DFT results

## the reaction CH3N(CH3)CH2CH2NCH2* → CH3N(CH3)CH2CH2N* + CH2* on Co/Si-terminated CoSi2(110)
rev-vdW-DF2 results
remark: this method missed its lab check
activation barrier from the adsorbed reactant: 0.78 eV
energy of the transition state relative to the gas-phase reactant: -1.83 eV